Compound; Case; Method; Work function, φ [eV]; Shortest bond from the contact layer to a substrate Ag atom [Å]; net atomic charge from Bader analysis, per first-layer atom [e]; Magnitude of the Hirshfeld spin moment per top-layer atom [μ_B]; d-band centre of the outermost atomic layer, referenced to the Fermi energy [eV]
Ag(110) substrate with a pseudomorphic Ir coating; 1 ML film; r2SCAN+rVV10; 5.14; 2.70; -0.20; 1.22; -1.42